Compound & Symmetry & Case & Theory & Vacuum work function [eV] \\
\hline
monoclinic Al$_{2}$Au$_{2}$EuK (010) & Cm & t$_{film}$ = 4.9 Å & GGA-PBE & 2.4 \\